Calculated properties

Crystal & Case & Method & Remark & Result \\
\hline
N on O's site in amorphous In-Ga-Zn oxide (In:Ga:Zn = 3:2:1) & mean over sites, Fermi level at the conduction band minimum, against ½N2 and ½O2 & HISS & a learned potential made the glass; not checked against measurements, and a related check on crystals missed; a single hole may be bound too weakly & formation energy (charge 0) 4.75 eV \\
+2 charged peroxide defect (self-trapped holes) in amorphous indium gallium zinc oxide (In:Ga:Zn = 3:1:1) & on atoms within a few Å of an O site at the top of the valence band, originally bonded to Zn at 1.96 Å, In at 1.99 Å, In at 2.23 Å, Fermi level at the conduction band minimum, against the perfect film & HSE06 & a learned potential made the glass; not checked against measurements, and a related check on crystals missed; one site in one model & formation energy (charge +2) 2.63 eV \\
interstitial O in amorphous In-Zn oxide (In:Zn = 1:5) & at a site where it rests at charge 0 as a peroxide ion, with O bonded to Zn at 1.99 Å, Zn at 2.01 Å, Zn at 2.30 Å, and O bonded to Zn at 1.96 Å, Zn at 2.05 Å, Fermi level at the conduction band minimum, against ½O2 & r2SCAN & a learned potential made the glass; not checked against measurements, and a related check on crystals missed; one site in one model & formation energy (charge 0) 0.72 eV \\
Mo(NH$_{3}$)Br$_{3}$ adsorbed on the Mo/N-terminated (001) surface of β-Mo$_{2}$N & - & r2SCAN+rVV10//rev-vdW-DF2 & the same calculation in rev-vdW-DF2 missed its lab check; may include the slab's own magnetism; some starts fell apart, so it may be short-lived & formation energy (against Mo(s), HBr(g), NH3(g) and H2(g)) -6.42 eV \\
nitrogen substituting for oxygen in amorphous indium gallium zinc oxide (In:Ga:Zn = 1:2:1) & at an O site originally bonded to Ga at 1.84 Å, Zn at 1.88 Å, Ga at 1.88 Å, Fermi level at the conduction band minimum, against ½N2 and ½O2 & HSE06 & a learned potential made the glass; not checked against measurements, and a related check on crystals missed; a single hole may be bound too weakly; one site in one model; may include the glass's own relaxation & formation energy (charge 0) 4.31 eV \\
oxygen vacancy (V_O) in amorphous InGaZnO$_{4}$ quenched at 3 K/ps & mean over sites, Fermi level at the conduction band minimum, against ½O2 & HSE06 & a learned potential made the glass; not checked against measurements & formation energy (charge +2) 3.31 eV \\
adsorbed CH$_{2}$C(O)O on Mo(110) & - & optB88-vdW//rev-vdW-DF2 & the same calculation in rev-vdW-DF2 missed its lab check & formation energy (against CH4(g), H2O(g) and H2(g)) 0.51 eV \\
fluorine substituting for oxygen in amorphous indium gallium zinc oxide (In:Ga:Zn = 4:1:1) & mean over sites, Fermi level at the conduction band minimum, against ½F2 and ½O2 & DD-PBE0 & a learned potential made the glass; not checked against measurements; some sites trap no further electrons & formation energy (charge +1) -1.01 eV \\
atomic O adsorbed on Ru(0001) precovered with 13.8 O per nm² & 1.02 nm² cell & rev-vdW-DF2 & this method missed its lab check on clean surfaces & formation energy (against H2O(g) and H2(g)) 1.11 eV; change in adsorption energy from the clean surface (positive if weaker) 1.74 eV \\
peroxy linkage formed by self-trapped holes (charge state +2) in an amorphous oxide of In and Ga in the atomic ratio 3:1 & on atoms within a few Å of an O site at the top of the valence band, originally bonded to In at 2.01 Å, In at 2.09 Å, In at 2.11 Å, Fermi level at the conduction band minimum, against the perfect film & HSE06 & a learned potential made the glass; not checked against measurements, and a related check on crystals missed; one site in one model & formation energy (charge +2) 2.30 eV \\
cyclo[CCHCHCHCH]* on Si-terminated NbSi$_{2}$(10$\bar{1}$2) & - & RPBE//rev-vdW-DF2 & the same calculation in rev-vdW-DF2 missed its lab check; the surface itself rearranges & formation energy (against CH4(g) and H2(g)) 6.61 eV \\
CH$_{2}$ on the N/Ti-terminated (100) surface of TiN & - & RPBE//rev-vdW-DF2 & the same calculation in rev-vdW-DF2 missed its lab check & formation energy (against CH4(g) and H2(g)) 2.42 eV \\
SiIN(CH$_{3}$)$_{2}$ on Si-terminated Mo$_{3}$Si(110) & - & r2SCAN+rVV10//rev-vdW-DF2 & the same calculation in rev-vdW-DF2 missed its lab check & formation energy (against CH4(g), NH3(g), SiH4(g), HI(g) and H2(g)) -0.72 eV \\
CH3N(C)CHCNC adsorbed on Co(0001) & - & RPBE//rev-vdW-DF2 & the same calculation in rev-vdW-DF2 missed its lab check & formation energy (against CH4(g), NH3(g) and H2(g)) 9.46 eV \\
interstitial H atom near the interface of a Si$_{4}$O$_{5}$N$_{2}$ layer on Si(001) & 2.5 Å into the Si from interface 2, bonded to 2 Si at charge +1, bonded to 1 Si at charge -1, Fermi level at the VBM of Si, against H2 molecules & r2SCAN & one site in one model; its depth differs with its charge; not checked against measurements & formation energy (charge +1) 0.73 eV; formation energy (charge -1) 1.61 eV \\
CH2 adsorbed on Cu(111) & - & rev-vdW-DF2 & this method missed its lab check & formation energy (against CH4(g) and H2(g)) 1.81 eV \\
hydrogen interstitial defect in a-In-Zn-O, In/Zn = 1/1 & mean over 7 sites with 3 In around the hydroxyl's O, Fermi level at the conduction band minimum, against ½H2 & HSE06 & a learned potential made the glass; not checked against measurements & formation energy (charge +1) -1.04 eV \\
molecule of N$_{2}$ occupying an interstice in an amorphous oxide of In and Ga in the atomic ratio 1:5 & at a site beside a void where it rests at charge 0 as an N2 molecule, with N bonded to no metal, and N bonded to no metal, Fermi level at the conduction band minimum, against N2 gas & HSE06 (relaxed in HSE06) & a learned potential made the glass; not checked against measurements; without dispersion; one site in one model & formation energy (charge 0) 0.87 eV \\
NH adsorbed on the Rh(111) surface precovered with 13.9 × 10^14 F atoms/cm² & 1.01 nm² cell & r2SCAN+rVV10//rev-vdW-DF2 & the same calculation in rev-vdW-DF2 missed its lab check on clean surfaces; the slab's lower magnetic state isn't used & formation energy (against NH3(g) and H2(g)) 0.99 eV; change in adsorption energy from the clean surface (positive if weaker) 1.27 eV \\
Ti(CH3CH(CH2)CH3)Cl3 adsorbed on Al-terminated Al3Ti(110) & - & rev-vdW-DF2 & this method missed its lab check & formation energy (against Ti(s), CH4(g), HCl(g) and H2(g)) -3.33 eV \\
Al(Me-amd)(CH3) adsorbed on Al/Rh-terminated RhAl(110) & Me-amd: N,N'-dimethylacetamidinate & rev-vdW-DF2 & this method missed its lab check & formation energy (against Al(s), CH4(g), NH3(g) and H2(g)) 2.08 eV \\
CHNH$_{2}$ on the Al/Co-terminated (110) surface of CoAl & - & optB88-vdW//rev-vdW-DF2 & the same calculation in rev-vdW-DF2 missed its lab check; some starts fell apart, so it may be short-lived & formation energy (against CH4(g), NH3(g) and H2(g)) 0.96 eV \\
oxygen vacancy (V_O) in amorphous indium gallium zinc oxide with In:Ga:Zn = 1:4:1 & mean over 3 sites with 1 In + 1 Ga + 1 Zn around the O site, Fermi level at the conduction band minimum, against ½O2 & HSE06 & a learned potential made the glass; not checked against measurements; some of its traps are shallow in r2SCAN, and may ionise in a larger cell & formation energy (charge 0) 3.28 eV \\
CHCCHC on Si-terminated HfSi(210) (b < c < a setting) & - & rev-vdW-DF2 & this method missed its lab check & formation energy (against CH4(g) and H2(g)) 5.08 eV \\